Computed values

an O vacancy with added H near the interface of amorphous SiO2 on amorphous InGaZnO4 (model 2), 5.7 Å into the amorphous SiO2 from interface 1
functional: r²SCAN
remark: one site in one model; a nearby site is lower; a lower state of another sort isn't counted; not checked against measurements
energy released on binding a free H atom, with the defect in charge state 0 both before and after: 1.29 eV
energy released on binding a free H atom, with the Fermi level at the conduction-band minimum of amorphous InGaZnO4: 2.13 eV

V_O–H pair near the orthorhombic Hf0.5Zr0.5O2(100)/amorphous SiO2 heterointerface, at a depth of 5.9 Å in orthorhombic Hf0.5Zr0.5O2, measured from interface 1
functional: HSE
remark: one site in one model; the passivant doesn't stay bonded at the defect; a nearby site is lower; a lower state of another sort isn't counted; its depth differs with its charge; not checked against measurements
binding energy (positive if bound) relative to a free H atom (Fermi level at the VBM of orthorhombic Hf0.5Zr0.5O2): 4.86 eV